FeSi-type RuSi [P213], interstitial Ta by DD-RSH-CAM (remark: the guest may have taken a host atom's site; this charge state isn't settled) -> nearest-neighbour Ta–Ru distance, charge state +3 2.48 Å, nearest-neighbour Ta–Ru distance, charge state +1 2.47 Å, nearest-neighbour Ta–Si distance, charge state -1 2.50 Å